Task: estimate the r²SCAN+rVV10 result for Cu (111)/PbWO4 (101) (remark: this method failed a lab check: a work of adhesion's change between two substrates).
Answer: work of separation 0.63 J/m², work of adhesion (at most twice the metal's surface energy) 0.63 J/m² and contact angle 131 degrees

Q: What does r²SCAN+rVV10 give for P63/mmc Ti2AlC(0001) on P63/mmc Li3As(0001) (remark: this method failed a lab check: work of separation)?
A: The work of separation is 1.32 J/m².

Task: estimate the HSE06 + spin-orbit coupling result for the AlGaAs (81.25% Al)–ZnSe heterointerface grown on GaAs(110).
Answer: hole barrier from the first layer into the second 0.615 eV, calculated first layer's gap 1.961 eV and calculated second layer's gap 2.318 eV

Q: What does r²SCAN with HSE06 band edges give for AlGaN2 (000-1) contacted by Cd (remark: this method failed its lab check)?
A: The electron barrier is 2.80 eV and the hole barrier is 1.39 eV.

Task: estimate the r²SCAN+rVV10 with HSE06 band edges result for antimonene on WS2 (remark: this method failed a lab check: barrier for holes).
Answer: hole barrier from the lower sheet into the upper -0.952 eV

Q: What does r²SCAN+rVV10 give for a Pt2Te3 (0001)/SrSi6N8 (010) stack (remark: this method failed a lab check: work of separation)?
A: The work of separation is 0.29 J/m².

Q: What does r²SCAN+rVV10 give for monolayer MoSe2 on Ru(10-10)?
A: The unrelaxed work of separation is 1.519 J/m², the spacing is 2.262 Å, the work function of the contact is 4.828 eV and the change of vacuum level on adding the sheet is -0.243 eV.

Task: estimate the r²SCAN+rVV10 result for a CuAlTe2 (110)/InAs (110) stack, fit 3.
Answer: work of separation 0.55 J/m², shortest distance across 2.38 Å and interface dipole 0.13 eV